Calculated properties

Q: What does optB88-vdW give for the Zr-Sc-Rh compound ZrScRh10 (C2/m) (-1.5% uniaxial strain along [100])?
A: The near-Fermi-level density of states (DOS, window half-width ≈ 0.4 eV) is 1.146 states/eV per atom.

Q: What does r2SCAN give for Y2Rh4AlGa3 (Amm2)?
A: The near-Fermi-level density of states (DOS, window half-width ≈ 0.4 eV) is 0.452 states/eV per atom, the highest Γ-point phonon frequency of the simulation cell is 361.9 cm⁻¹ and the E_mix (ref. YRh2Ga2 and YRh2Al2, both I4/mmm) is -5.461 meV/atom.

Task: estimate the HSE06 result for the Mo-Ir-Cu compound Mo2IrCu (Fmmm).
Answer: near-Fermi-level density of states (DOS, window half-width ≈ 0.4 eV) 0.695 states/eV per atom and highest Γ-point phonon frequency of the simulation cell 240.2 cm⁻¹

Q: What does BEEF-vdW give for Cr3PtN (Pm-3m)?
A: The near-Fermi-level density of states (DOS, window half-width ≈ 0.4 eV) is 1.339 states/eV per atom and the highest Γ-point phonon frequency of the simulation cell is 646.7 cm⁻¹.

Task: estimate the TM result for the Ba-Sr-Ca-Mg compound BaSr2Ca3Mg6 (C2/m).
Answer: near-Fermi-level density of states (DOS, window half-width ≈ 0.4 eV) 0.878 states/eV per atom and E_mix (ref. BaCaMg2 and SrCaMg2, both P4/mmm) 2.121 meV/atom

Q: What does BLYP give for PbSnGe7Si (Cm)?
A: The near-Fermi-level density of states (DOS, window half-width ≈ 0.4 eV) is 0.135 states/eV per atom.

Q: What does r2SCAN+rVV10 give for lanthanum nickel germanide (LaNi4Ge) (Cmmm)?
A: The near-Fermi-level density of states (DOS, window half-width ≈ 0.4 eV) is 0.618 states/eV per atom.

Q: What does r2SCAN+D4 give for Ba2CaGaO (P4/mmm)?
A: The near-Fermi-level density of states (DOS, window half-width ≈ 0.4 eV) is 0.466 states/eV per atom.